Simulation summary

revPBE predicts that B₄P₃N [P4̄3m] (remark: doubtful: it includes the strain energy of another functional's geometry) has a mixing energy relative to BN and BP in the F4̄3m structure of 341.3 meV atom⁻¹.